Compound  Space group  System  Functional  Remark  Specific surface energy [J/m2]
TaCoNiAl  F-43m  (110) surface, 6.3 Å film  EAM (force field)  -  1.56
Al8 Cu1 Rh2  #12  (010)-oriented surface, 13.6 Å thick film  PBEsol  -  1.24
GdRuSi  P4/nmm  (100) surface, 4.2 Å film  r2SCAN+SOC  doubtful: it includes the strain energy of another functional's geometry  1.67
SrZn2  P63/mmc  (11-20) surface, 8.7 Å film  r2SCAN  -  0.71